Calculated properties

We ran r²SCAN+rVV10 on Cs2 Er1 Gd1 Te4 (P-3m1, no. 164) and found that its net moment without the 4f moments of Er is 0.00 μB per formula unit.